First-principles data

Calculations on a C atom (bonded to 2 O, and to N and 2 Ta of the surface) of intact adsorbed CO2 on distorted cubic TaN(100) without adsorbates (coverage 0.65 per nm²) with r2SCAN ΔSCF on r2SCAN+rVV10 geometries (remark: its lab check passed, but had no case like this; the thin slab distorts; the surface is metastable, as it has a lower form; the slab is probably too thin, so it may be 0.4 eV off; a bond of the surface opens) yield a C 1s core-level binding energy relative to EF (calibrated against one experimental peak) of 287.01 eV. Calculations on the Be-vacancy pair (Be(Ga)–V(Ga)) in GaN (charge -1, spin 3/2, about C1 symmetry, nucleus: Ga with 4 N at 1.93 to 1.95 Å, 3.93 Å from the atom with the most spin) with r2SCAN on HSE06 geometries yield a Voronoi spin population of the atom of -0.004 electrons.